Relaxed structures from a DFT study of the gas-phase protolysis Ru(CH3)Cp(CO)2 + CH3OH → Ru(CH3O)(CH3)(CO)2 + CpH

They can include metastable forms and fragments. Learned potentials proposed many of the starting structures.

A free molecule (4 C, 6 H, 3 O and 1 Ru atoms, singlet), relaxed in ωB97X-D3(BJ):
14
pbc="F F F"
Ru 0.583 0.857 -0.182
C -1.064 0.065 0.748
H -0.696 -0.742 1.403
H -1.672 0.761 1.341
H -1.69 -0.375 -0.046
C 0.734 -2.114 -1.049
H -0.179 -2.325 -0.461
H 1.547 -2.759 -0.671
H 0.54 -2.387 -2.101
O 1.11 -0.767 -0.962
C 0.982 1.834 1.323
O 1.228 2.378 2.304
C -0.384 2.346 -0.659
O -1.041 3.228 -0.988

The products' complex (9 C, 12 H, 3 O and 1 Ru atoms, singlet), relaxed in ωB97X-D3(BJ):
25
pbc="F F F"
Ru -0.562 -0.18 0.388
C -2.206 -0.939 1.399
H -3.097 -0.701 0.792
H -2.367 -0.55 2.415
H -2.123 -2.037 1.458
C 2.323 2.186 -0.218
H 2.877 3.001 0.253
C 2.704 0.735 -0.1
H 3.664 0.543 -0.616
C 1.599 0.024 -0.845
H 1.62 -1.031 -1.119
C 0.755 0.963 -1.384
H -0.016 0.76 -2.129
C 1.213 2.308 -0.972
H 0.706 3.239 -1.235
C 0.474 -0.467 1.861
O 1.116 -0.714 2.782
C -0.856 1.476 1.153
O -1.109 2.5 1.605
C -1.944 -2.331 -1.286
H -1.885 -2.718 -2.32
H -2.974 -1.967 -1.118
H -1.776 -3.18 -0.597
O -0.986 -1.323 -1.11
H 2.849 0.403 0.941
